First-principles data

| crystal | space group | method | result |
|---|---|---|---|
| SrRuSi₂ | P2₁/m, #11 | r²SCAN | unscreened plasma energy of free electrons 3.71 eV; least unscreened plasma energy over polarisations 2.72 eV; lowest plasmon 15.65 eV; sunlight absorbed by an opaque piece 52 %; daylight through a 10 nm film 33 %; width of hyperbolic range 0.00 eV |
| K₂PbS₂ | P2₁/c, #14 | r²SCAN+rVV10 | electrons per atom (filled shells, K 3p) 6.0; band centre from the valence band top (filled shells, K 3p) -13.51 eV; electrons per atom (filled shells, Pb 6s) 1.8; band centre from the valence band top (filled shells, Pb 6s) -7.09 eV; electrons per atom (filled shells, Pb 6p) 1.8; electrons per atom (filled shells, S 3p) 5.0 |